DFT results

crystal	space group	system	functional	remark	substitution energy [eV]
Ti₂NiB₂	No. 127	Cu_Ni, sublattice concentration 1/8	HSE06	doubtful: it includes the strain energy of another functional's geometry	1.13
Hf₂Zr₂SSe₇	No. 156	Te_Se (site 2 of 7), sublattice concentration 1/28	r2SCAN	doubtful: it includes the strain energy of another functional's geometry	0.81